Relaxed structures from a DFT study of Cd on Si's site at the 30° Shockley partial in Si (Fd-3m)

They can include metastable forms and reference structures, such as a clean host or a free molecule. Learned potentials proposed many of the starting structures, and made any amorphous part.

The defect in the dipole's cell (CdSi575, charge -1, net moment 1 μB), relaxed in r2SCAN:
576
Lattice="20.5541 -18.8822 0.9265 19.5229 18.8822 -0.7957 0 0 15.3992" pbc="T T T"
Si 11.99 9.031 -0.323
Si 27.568 9.824 -0.258
Si 16.5 5.888 -0.153
Si 25.386 6.668 -0.166
Si 25.363 9.017 -0.18
Si 14.23 9.815 -0.209
Si 14.249 12.183 -0.196
Si 16.552 3.532 -0.085
Si 23.232 3.528 -0.063
Si 23.176 5.881 -0.12
Si 18.726 6.668 -0.123
Si 18.705 9.026 -0.141
Si 20.929 9.807 -0.134
Si 20.936 12.164 -0.109
Si 23.156 12.949 -0.132
Si 16.492 12.963 -0.124
Si 16.544 15.326 -0.055
Si 23.191 15.306 -0.069
Si 21.023 2.74 -0.043
Si 18.791 16.111 -0.025
Si 12.38 -0.411 0.14
Si 18.916 -0.399 0.083
Si 14.552 0.389 0.068
Si 21.121 0.385 0.066
Si 12.422 -2.779 0.266
Si 25.762 -2.75 0.254
Si 28.06 -6.7 0.397
Si 10.287 -6.034 0.437
Si 10.283 -3.726 0.436
Si 30.278 -3.526 0.419
Si 30.28 -5.888 0.491
Si 8.047 -6.727 0.557
Si 5.875 -2.772 0.67
Si 32.515 -2.845 0.692
Si 5.954 -0.392 0.847
Si 3.79 0.409 0.938
Si 39.542 -0.403 1.069
Si 37.349 0.402 1.111
Cd 32.789 -0.409 1.223
Si 4.064 2.763 1.161
Si 6.332 3.529 1.242
Si 6.376 5.893 1.318
Si 33.125 3.583 1.438
Si 33.132 5.926 1.484
Si 8.626 6.646 1.517
Si 28.706 6.714 1.622
Si 28.689 9.052 1.637
Si 10.873 9.843 1.575
Si 9.188 -0.624 1.717
Si 10.951 2.694 1.679
Si 30.915 2.837 1.703
Si 13.136 5.88 1.678
Si 26.51 5.891 1.747
Si 15.355 9.032 1.729
Si 13.175 3.517 1.761
Si 26.558 3.536 1.804
Si 19.844 5.88 1.811
Si 15.367 6.669 1.755
Si 22.062 6.663 1.804
Si 22.038 9.016 1.787
Si 17.587 9.813 1.778
Si 24.254 9.798 1.753
Si 24.253 12.148 1.774
Si 17.6 12.174 1.802
Si 19.832 12.956 1.823
Si 17.682 2.743 1.863
Si 24.357 2.741 1.862
Si 19.9 3.526 1.871
Si 19.88 15.314 1.891
Si 22.108 16.107 1.879
Si 15.598 -0.401 2.042
Si 22.276 -0.401 1.981
Si 28.811 -0.378 1.993
Si 11.248 0.368 2.037
Si 17.803 0.39 2.005
Si 24.483 0.386 1.951
Si 17.961 -16.109 2.094
Si 20.188 -15.319 2.077
Si 20.179 -3.536 2.113
Si 15.725 -2.755 2.128
Si 22.396 -2.754 2.119
Si 20.24 -12.961 2.15
Si 15.818 -12.161 2.205
Si 22.468 -12.179 2.166
Si 15.82 -9.812 2.23
Si 22.485 -9.82 2.196
Si 18.036 -9.027 2.192
Si 24.716 -9.043 2.242
Si 18.014 -6.674 2.179
Si 24.705 -6.681 2.222
Si 13.57 -5.906 2.243
Si 20.232 -5.891 2.169
Si 13.527 -3.553 2.192
Si 26.904 -3.532 2.22
Si 26.935 -5.897 2.297
Si 9.169 -2.883 2.327
Si 29.126 -2.711 2.286
Si 29.198 -9.855 2.4
Si 11.387 -9.065 2.352
Si 11.374 -6.727 2.372
Si 31.442 -6.657 2.451
Si 6.941 -5.956 2.501
Si 6.96 -3.618 2.545
Si 30.827 0.614 2.458
Si 33.689 -5.884 2.643
Si 33.696 -3.51 2.659
Si 7.258 0.365 2.695
Si 35.968 -2.747 2.787
Si 2.719 -0.406 2.856
Si 0.53 0.399 2.906
Si 36.229 -0.386 3.022
Si 7.479 2.706 3.15
Si 34.109 0.53 3.224
Si 34.217 2.854 3.364
Si 32.029 6.715 3.429
Si 9.749 3.432 3.536
Si 9.754 5.823 3.476
Si 11.991 9.03 3.526
Si 29.799 3.723 3.571
Si 29.787 6.03 3.564
Si 11.989 6.649 3.575
Si 14.229 9.818 3.641
Si 27.583 9.81 3.589
Si 14.32 2.735 3.727
Si 27.663 2.76 3.731
Si 16.496 5.883 3.696
Si 23.185 5.88 3.727
Si 18.722 6.666 3.726
Si 25.396 6.671 3.678
Si 18.705 9.024 3.705
Si 25.369 9.022 3.667
Si 20.93 9.808 3.713
Si 14.244 12.188 3.652
Si 20.942 12.166 3.736
Si 16.485 12.967 3.724
Si 23.166 12.95 3.714
Si 21.03 2.74 3.805
Si 16.546 3.525 3.766
Si 23.239 3.525 3.783
Si 16.524 15.332 3.784
Si 23.213 15.309 3.774
Si 18.774 16.11 3.825
Si 18.958 -0.397 3.921
Si 25.502 -0.403 3.939
Si 14.441 0.385 3.949
Si 21.162 0.387 3.903
Si 27.669 0.39 3.877
Si 21.276 -16.115 3.994
Si 23.518 -15.321 4.019
Si 19.057 -2.751 4.027
Si 12.229 -0.429 4.046
Si 16.904 -15.279 4.051
Si 23.576 -12.962 4.094
Si 16.929 -12.934 4.114
Si 19.145 -12.158 4.085
Si 19.149 -9.806 4.115
Si 21.371 -9.028 4.118
Si 21.35 -6.674 4.104
Si 16.902 -5.892 4.105
Si 23.573 -5.898 4.131
Si 16.849 -3.54 4.052
Si 23.524 -3.543 4.067
Si 12.415 -2.775 4.122
Si 25.742 -2.75 4.106
Si 25.818 -12.187 4.16
Si 12.508 -9.836 4.247
Si 25.844 -9.819 4.181
Si 14.712 -9.029 4.165
Si 14.692 -6.68 4.156
Si 28.092 -6.657 4.248
Si 28.084 -9.038 4.296
Si 10.244 -5.915 4.293
Si 30.33 -5.829 4.341
Si 10.225 -3.554 4.299
Si 30.342 -3.436 4.275
Si 8.045 -6.726 4.408
Si 5.917 -2.792 4.511
Si 32.625 -2.696 4.611
Si 6.135 -0.43 4.633
Si 3.929 0.391 4.739
Si 30.895 0.643 4.845
Si 39.491 -0.405 4.947
Si 32.968 -0.365 5.05
Si 37.295 0.397 4.996
Si 4.085 2.756 4.999
Si 6.348 3.52 5.075
Si 6.386 5.889 5.158
Si 33.126 3.66 5.296
Si 33.133 5.984 5.349
Si 30.927 2.905 5.427
Si 8.632 6.647 5.361
Si 10.875 9.847 5.423
Si 10.925 2.679 5.544
Si 13.128 5.868 5.53
Si 28.694 6.729 5.523
Si 28.685 9.063 5.515
Si 13.161 3.501 5.615
Si 26.501 5.897 5.604
Si 15.363 6.66 5.605
Si 22.064 6.662 5.649
Si 15.354 9.024 5.574
Si 22.038 9.015 5.634
Si 17.587 9.809 5.624
Si 24.254 9.796 5.601
Si 24.249 12.144 5.627
Si 17.605 12.171 5.642
Si 28.949 -0.356 5.744
Si 17.688 2.742 5.708
Si 24.347 2.744 5.721
Si 19.903 3.526 5.717
Si 26.546 3.544 5.65
Si 19.847 5.881 5.657
Si 19.837 12.954 5.667
Si 19.888 15.312 5.728
Si 22.119 16.107 5.716
Si 15.634 -0.402 5.846
Si 17.83 0.39 5.825
Si 20.183 -15.319 5.935
Si 22.237 -0.402 5.868
Si 24.428 0.39 5.855
Si 17.956 -16.116 5.956
Si 20.236 -12.96 6.003
Si 22.465 -12.174 6.02
Si 22.486 -9.814 6.046
Si 18.039 -9.021 6.045
Si 18.013 -6.67 6.034
Si 20.229 -5.89 6.023
Si 13.533 -3.557 6.04
Si 20.174 -3.536 5.967
Si 15.73 -2.755 5.969
Si 22.389 -2.755 5.973
Si 11.094 0.348 5.987
Si 15.828 -12.144 6.056
Si 15.823 -9.799 6.084
Si 24.72 -9.034 6.094
Si 24.713 -6.671 6.07
Si 13.574 -5.909 6.085
Si 26.947 -5.88 6.144
Si 26.915 -3.513 6.064
Si 29.15 -2.692 6.133
Si 29.202 -9.851 6.247
Si 11.387 -9.067 6.177
Si 11.377 -6.731 6.173
Si 31.444 -6.651 6.305
Si 9.144 -2.874 6.304
Si 6.936 -5.96 6.355
Si 6.943 -3.623 6.422
Si 33.689 -5.886 6.497
Si 33.721 -3.512 6.558
Si 2.783 -0.406 6.649
Si 7.099 0.394 6.645
Si 35.987 -2.757 6.656
Si 0.591 0.398 6.709
Si 36.153 -0.392 6.915
Si 9.147 -0.622 6.959
Si 33.942 0.424 7.049
Si 7.451 2.724 7.018
Si 34.16 2.786 7.181
Si 9.747 5.83 7.328
Si 32.023 6.738 7.293
Si 9.735 3.442 7.39
Si 29.846 3.57 7.421
Si 29.824 5.925 7.412
Si 11.986 6.65 7.424
Si 11.993 9.03 7.373
Si 27.566 9.828 7.444
Si 16.503 5.882 7.542
Si 25.384 6.67 7.533
Si 25.362 9.019 7.52
Si 14.233 9.812 7.484
Si 14.255 12.182 7.496
Si 14.334 2.735 7.573
Si 27.66 2.77 7.576
Si 16.554 3.528 7.613
Si 23.23 3.53 7.637
Si 23.174 5.882 7.58
Si 18.727 6.667 7.574
Si 18.706 9.025 7.553
Si 20.931 9.805 7.562
Si 20.938 12.162 7.586
Si 23.158 12.948 7.565
Si 16.499 12.955 7.57
Si 16.556 15.315 7.637
Si 23.192 15.304 7.627
Si 27.828 0.421 7.673
Si 21.021 2.741 7.658
Si 18.8 16.106 7.67
Si 21.293 -16.116 7.836
Si 12.383 -0.412 7.84
Si 18.911 -0.398 7.787
Si 25.622 -0.395 7.753
Si 14.554 0.388 7.768
Si 21.113 0.387 7.772
Si 16.863 -15.316 7.901
Si 23.532 -15.324 7.859
Si 23.582 -12.964 7.937
Si 19.131 -12.173 7.937
Si 16.839 -3.536 7.905
Si 23.531 -3.536 7.915
Si 19.047 -2.751 7.88
Si 16.909 -12.958 7.966
Si 25.825 -12.193 8.004
Si 19.145 -9.816 7.964
Si 25.846 -9.824 8.028
Si 14.706 -9.028 8.019
Si 21.369 -9.032 7.968
Si 14.681 -6.68 8.011
Si 21.354 -6.675 7.952
Si 16.891 -5.889 7.958
Si 23.58 -5.894 7.98
Si 12.422 -2.779 7.965
Si 25.756 -2.746 7.954
Si 12.489 -9.804 8.107
Si 28.084 -9.04 8.145
Si 28.088 -6.659 8.098
Si 10.287 -6.034 8.137
Si 10.283 -3.727 8.135
Si 30.327 -3.442 8.137
Si 30.324 -5.835 8.196
Si 8.046 -6.724 8.259
Si 5.877 -2.774 8.367
Si 32.601 -2.714 8.499
Si 5.963 -0.393 8.54
Si 3.803 0.409 8.627
Si 39.561 -0.408 8.754
Si 37.371 0.395 8.797
Si 4.069 2.764 8.858
Si 6.336 3.53 8.94
Si 32.821 -0.375 8.971
Si 6.379 5.894 9.016
Si 33.12 3.611 9.148
Si 33.132 5.95 9.189
Si 8.627 6.647 9.215
Si 28.697 6.727 9.332
Si 28.685 9.063 9.344
Si 10.876 9.839 9.271
Si 9.188 -0.624 9.415
Si 10.952 2.693 9.378
Si 30.912 2.876 9.378
Si 13.137 5.877 9.375
Si 15.37 6.661 9.449
Si 15.36 9.02 9.419
Si 13.175 3.514 9.459
Si 26.551 3.544 9.507
Si 19.843 5.882 9.511
Si 26.504 5.898 9.45
Si 22.061 6.664 9.505
Si 22.037 9.018 9.487
Si 17.59 9.808 9.475
Si 24.253 9.799 9.453
Si 24.252 12.149 9.474
Si 17.607 12.167 9.498
Si 19.837 12.951 9.52
Si 17.682 2.743 9.564
Si 24.352 2.745 9.564
Si 19.899 3.527 9.572
Si 19.887 15.308 9.588
Si 22.114 16.105 9.576
Si 15.597 -0.399 9.744
Si 22.27 -0.4 9.688
Si 28.834 -0.375 9.668
Si 11.248 0.367 9.736
Si 17.801 0.391 9.708
Si 24.475 0.39 9.66
Si 17.968 -16.118 9.794
Si 20.193 -15.321 9.775
Si 20.24 -12.963 9.849
Si 20.176 -3.536 9.812
Si 15.725 -2.753 9.829
Si 22.392 -2.754 9.819
Si 15.822 -12.157 9.908
Si 22.47 -12.179 9.865
Si 15.821 -9.808 9.931
Si 22.486 -9.819 9.895
Si 18.036 -9.026 9.892
Si 24.719 -9.04 9.942
Si 18.014 -6.673 9.879
Si 24.708 -6.678 9.92
Si 13.569 -5.903 9.945
Si 20.23 -5.89 9.868
Si 13.526 -3.551 9.893
Si 26.902 -3.526 9.918
Si 26.939 -5.89 9.997
Si 9.169 -2.883 10.027
Si 29.128 -2.706 9.998
Si 30.901 0.611 9.978
Si 29.201 -9.853 10.098
Si 11.384 -9.055 10.059
Si 11.372 -6.72 10.076
Si 31.45 -6.66 10.153
Si 6.941 -5.955 10.203
Si 6.959 -3.616 10.245
Si 33.702 -5.908 10.341
Si 33.745 -3.542 10.405
Si 7.258 0.364 10.395
Si 36.014 -2.774 10.497
Si 2.74 -0.409 10.543
Si 0.559 0.398 10.586
Si 36.303 -0.419 10.714
Si 34.135 0.377 10.796
Si 7.479 2.704 10.848
Si 34.204 2.757 11.017
Si 32.029 6.718 11.135
Si 9.749 3.43 11.234
Si 9.753 5.821 11.174
Si 11.992 9.023 11.224
Si 29.803 3.71 11.275
Si 29.791 6.02 11.261
Si 11.988 6.644 11.273
Si 14.236 9.794 11.33
Si 27.58 9.813 11.297
Si 14.259 12.153 11.341
Si 14.319 2.737 11.427
Si 27.661 2.766 11.432
Si 16.495 5.884 11.397
Si 23.183 5.882 11.429
Si 18.721 6.667 11.427
Si 25.394 6.675 11.382
Si 18.704 9.025 11.407
Si 25.367 9.025 11.37
Si 20.929 9.808 11.415
Si 20.942 12.166 11.438
Si 16.494 12.949 11.424
Si 23.165 12.951 11.415
Si 21.03 2.742 11.506
Si 16.545 3.527 11.467
Si 23.238 3.528 11.486
Si 16.544 15.309 11.501
Si 23.213 15.309 11.476
Si 18.788 16.102 11.525
Si 18.957 -0.396 11.624
Si 25.534 -0.399 11.628
Si 14.439 0.387 11.65
Si 21.161 0.389 11.608
Si 27.711 0.397 11.572
Si 21.283 -16.116 11.691
Si 16.887 -15.319 11.745
Si 23.522 -15.321 11.717
Si 19.056 -2.75 11.728
Si 12.226 -0.428 11.747
Si 16.917 -12.961 11.813
Si 23.577 -12.962 11.792
Si 19.136 -12.173 11.784
Si 19.144 -9.817 11.813
Si 21.367 -9.035 11.816
Si 21.348 -6.678 11.801
Si 16.902 -5.892 11.805
Si 23.572 -5.9 11.829
Si 16.848 -3.539 11.753
Si 23.521 -3.543 11.764
Si 12.414 -2.774 11.823
Si 25.74 -2.75 11.805
Si 25.819 -12.188 11.858
Si 25.844 -9.821 11.88
Si 14.712 -9.028 11.866
Si 14.692 -6.679 11.856
Si 28.092 -6.662 11.947
Si 12.507 -9.833 11.95
Si 28.084 -9.042 11.995
Si 10.242 -5.91 11.997
Si 30.331 -5.843 12.04
Si 10.223 -3.551 12.001
Si 30.348 -3.453 11.978
Si 8.043 -6.723 12.112
Si 5.917 -2.791 12.212
Si 32.64 -2.735 12.326
Si 6.134 -0.429 12.335
Si 3.926 0.39 12.441
Si 30.968 0.596 12.439
Si 39.539 -0.413 12.622
Si 33.039 -0.406 12.698
Si 37.366 0.391 12.674
Si 4.083 2.754 12.699
Si 6.346 3.517 12.774
Si 6.384 5.884 12.857
Si 33.146 3.606 12.971
Si 33.14 5.945 13.033
Si 30.947 2.849 13.104
Si 8.63 6.641 13.059
Si 10.872 9.835 13.12
Si 10.923 2.68 13.244
Si 13.127 5.869 13.231
Si 28.703 6.714 13.226
Si 28.689 9.053 13.215
Si 13.159 3.502 13.315
Si 26.504 5.896 13.305
Si 15.361 6.661 13.306
Si 15.354 9.024 13.278
Si 22.036 9.016 13.336
Si 17.587 9.808 13.328
Si 24.252 9.797 13.304
Si 24.247 12.146 13.329
Si 29.011 -0.368 13.421
Si 17.686 2.745 13.41
Si 24.352 2.743 13.421
Si 19.902 3.528 13.419
Si 26.551 3.543 13.356
Si 19.845 5.882 13.359
Si 22.063 6.664 13.351
Si 17.605 12.169 13.352
Si 19.836 12.954 13.371
Si 19.889 15.312 13.436
Si 22.119 16.108 13.419
Si 15.632 -0.401 13.547
Si 17.828 0.392 13.527
Si 24.452 0.388 13.549
Si 20.188 -15.318 13.63
Si 22.253 -0.402 13.563
Si 17.965 -16.12 13.651
Si 20.237 -12.961 13.701
Si 22.465 -12.175 13.717
Si 22.485 -9.816 13.745
Si 18.038 -9.026 13.743
Si 18.013 -6.673 13.733
Si 20.23 -5.891 13.721
Si 13.533 -3.556 13.741
Si 20.176 -3.537 13.665
Si 15.73 -2.755 13.67
Si 22.392 -2.755 13.673
Si 11.09 0.349 13.687
Si 15.826 -12.156 13.752
Si 15.822 -9.808 13.78
Si 24.717 -9.038 13.792
Si 24.71 -6.675 13.767
Si 13.574 -5.909 13.786
Si 26.942 -5.889 13.842
Si 26.91 -3.52 13.757
Si 29.144 -2.712 13.827
Si 29.198 -9.86 13.946
Si 11.387 -9.068 13.88
Si 11.377 -6.731 13.874
Si 31.44 -6.668 14.006
Si 9.142 -2.872 14.006
Si 6.933 -5.957 14.058
Si 6.941 -3.62 14.125
Si 33.7 -5.935 14.174
Si 33.728 -3.588 14.248
Si 7.093 0.394 14.349
Si 35.984 -2.769 14.352
Si 2.777 -0.404 14.355
Si 0.582 0.395 14.417
Si 36.24 -0.404 14.564
Si 34.088 0.412 14.638
Si 9.143 -0.62 14.662
Si 7.449 2.724 14.719
Si 34.191 2.761 14.862
Si 9.746 5.83 15.029
Si 32.033 6.713 14.981
Si 9.733 3.442 15.091
Si 29.871 3.523 15.12
Si 29.839 5.889 15.106
Si 11.984 6.651 15.126
Si 14.333 2.736 15.273
Si 27.672 2.76 15.273
Si 25.653 -0.398 15.446
Si 27.87 0.415 15.363
Si 21.287 -16.119 15.536
Si 16.871 -15.306 15.593
Si 23.526 -15.329 15.559
Si 23.576 -12.972 15.637
Si 19.136 -12.168 15.635
Si 16.84 -3.538 15.604
Si 23.535 -3.535 15.614
Si 19.048 -2.752 15.579
Si 16.917 -12.953 15.663
Si 25.816 -12.206 15.703
Si 19.148 -9.813 15.664
Si 25.832 -9.842 15.727
Si 14.706 -9.034 15.716
Si 21.371 -9.03 15.668
Si 14.681 -6.684 15.708
Si 21.356 -6.673 15.651
Si 16.892 -5.892 15.656
Si 23.582 -5.893 15.679
Si 12.493 -9.823 15.799
Si 28.066 -9.069 15.844
